B2 platinum manganese in Pm-3m, cubic
functional: DFT-LDA
net magnetic moment μ: 0.00 μB per atom

FeCoPdMn in Pmmm, orthorhombic
functional: vdW-DF-cx
net magnetic moment μ: 2.15 μB per atom

O3-NaVS2 in R-3m
functional: DFT-LDA
remark: not the ground state
net magnetic moment μ: 0.49 μB per atom

Cu3CrMn2O6 in C2/m, monoclinic
functional: r²SCAN
net magnetic moment μ: 0.92 μB per atom

Pt5Ni3 in Cmm2, orthorhombic, +2% biaxial strain in (100), no Poisson relaxation
functional: GGA-PBE
net magnetic moment μ: 0.52 μB per atom

CoNiIn2 in P4/mmm
functional: r²SCAN
net magnetic moment μ: 0.31 μB per atom

CsCl-type NiMn, [111] axis strained uniaxially by -1.5%
functional: DFT-LDA
net magnetic moment μ: 2.16 μB per atom

LaGdV2O6 in P4/mmm, tetragonal
functional: r²SCAN
remark: not the ground state; doubtful
net magnetic moment μ: 1.09 μB per atom

V2Sb2Ga2O9 in Pbam, orthorhombic
functional: PBE+U
net magnetic moment μ: 0.00 μB per atom

HfNbVMoO8 in Pmmm, orthorhombic
functional: r²SCAN
net magnetic moment μ: 0.33 μB per atom

Ba2LiOsO6 in Fm-3m
functional: PW91
remark: doubtful: the smearing may have much effect on the result
net magnetic moment μ: 0.00 μB per atom

WCrO4 in P-421m, +3% biaxial strain in the (110) plane
functional: GGA-PBE
net magnetic moment μ: 0.00 μB per atom

VOCl (vanadium(III) oxide chloride), two-dimensional (2D) nanosheet, in-plane εxx = εyy = -1%
functional: r²SCAN+rVV10
net magnetic moment μ: 0.67 μB per atom

Sr2MgReO6 in Fm-3m, cubic
functional: GGA-PBE
net magnetic moment μ: 0.10 μB per atom

NaMnSb in P4/nmm, tetragonal, [110] axis strained uniaxially by +1%
functional: GGA-PBEsol
net magnetic moment μ: 0.00 μB per atom

Fe3Si in Fm-3m
functional: GGA-PBEsol
net magnetic moment μ: 1.20 μB per atom
experimental value: saturation moment per atom 1.21 μB (D0_3 (AlFe3 type), 6.5 K)